{"formula": "(110) PrSiP3 surface", "sg": "Pna2_1, #33", "case": "terminated by half a plane of P, with SiP, Pr, Pr, P, SiP (out of SiP2) and P beneath, from the bulk band edges", "xc": "HSE06 hybrid DFT", "remark": "4f levels left out", "electron affinity (EA) [eV]": 3.6}
{"formula": "(100) LiAsO3 surface", "sg": "C2/c, #15", "case": "terminated by half a plane of Li, with O beneath, from the bulk band edges", "xc": "HSE06 hybrid DFT", "electron affinity (EA) [eV]": 2.4}
{"formula": "(10-10) LiSrP surface", "sg": "P6_3/mmc, #194", "case": "terminated by Li (out of LiP), with P (out of LiP) and 2 Sr beneath, from the bulk band edges", "xc": "HSE06 hybrid DFT", "electron affinity (EA) [eV]": 1.2}
{"formula": "(110) anti-K2NiF4-type K4OBr2 surface", "case": "terminated by half a plane of K, with K2OBr2 beneath, from the bulk band edges", "xc": "r2SCAN+rVV10", "electron affinity (EA) [eV]": 0.5}
{"formula": "(112) CuAu-type CuInS2 surface", "case": "S-terminated, with CuIn beneath, from the bulk band edges", "xc": "r2SCAN meta-GGA", "electron affinity (EA) [eV]": 4.8, "measured": "CuInS2 (chalcopyrite, I-42d): electron affinity 4.04 eV"}
{"formula": "painite (CaAl9ZrO15(BO3))", "case": "(10-10) surface, terminated by 2 O, with O and 3 O beneath, from the bulk band edges", "xc": "r2SCAN meta-GGA", "electron affinity (EA) [eV]": 2.7}
{"formula": "(31-1) C6H12CaMnO12 surface", "sg": "C2/c, #15", "case": "terminated by H (out of CH4O), with H, HO (out of HO2), half a plane of H2O2, O (out of HO2), CH3O (out of CH4O) and O beneath, from the bulk band edges", "xc": "HSE06 hybrid DFT", "electron affinity (EA) [eV]": 1.4}
{"formula": "(101) BaCdSbF surface", "sg": "P4/nmm, #129", "case": "Sb-terminated, with CdF beneath, from the bulk band edges", "xc": "HSE06 hybrid DFT", "electron affinity (EA) [eV]": 3.5}
{"formula": "(110) Y2ZnSe4 surface", "sg": "Fd-3m, #227", "case": "terminated by half a plane of YSe2, with YZnSe2 beneath, from the bulk band edges", "xc": "r2SCAN+rVV10", "electron affinity (EA) [eV]": 5.3}
{"formula": "(1-10) C18H28Cl4N4O10S2Zn surface", "sg": "P-1, #2", "case": "terminated by H (out of CHS), with H (out of CH), H, C (out of CH), CH (out of COH), half a plane of H, N, H (out of CH), Cl, C (out of CH), half a plane of H, O (out of COH), H, Cl, O, H (out of CH), H, CH2, C (out of CH), CH, H, CS (out of CHS) and C2O2 beneath, from the bulk band edges", "xc": "r2SCAN+rVV10", "electron affinity (EA) [eV]": 1.6}
{"formula": "(010) C10H18Cu2N4O10 surface", "sg": "P-1, #2", "case": "terminated by half a plane of H, with half a plane of H and O beneath, from the bulk band edges", "xc": "r2SCAN+rVV10", "electron affinity (EA) [eV]": 3.6}
{"formula": "BaLaCuS3", "sg": "Pnma", "case": "(100) surface, ending in S over S (out of LaS), La (out of LaS) and Cu, from the bulk band edges", "xc": "HSE06 hybrid DFT", "electron affinity (EA) [eV]": 5.0}
{"formula": "(011) Cs3AsSe4 surface", "sg": "Pnma, #62", "case": "terminated by half a plane of Se, with Se beneath, from the bulk band edges", "xc": "r2SCAN+rVV10", "electron affinity (EA) [eV]": 3.3}
{"formula": "(011) Ga3AlN4 surface", "sg": "Pm, #6", "case": "Ga2N2-terminated, with GaAlN2 beneath, from the bulk band edges", "xc": "HSE06 hybrid DFT", "electron affinity (EA) [eV]": 2.7}
{"formula": "Zn5Te4Se", "sg": "P3m1", "case": "(10-10) surface, ending in Zn5Te3Se2 over Zn5Te5, from the bulk band edges", "xc": "HSE06 hybrid DFT", "electron affinity (EA) [eV]": 4.0}
{"formula": "(100) Ti3Sn7O20 surface", "sg": "Cmmm, #65", "case": "terminated by 5 O, with Ti3Sn7O10 beneath, from the bulk band edges", "xc": "r2SCAN meta-GGA", "electron affinity (EA) [eV]": 5.6}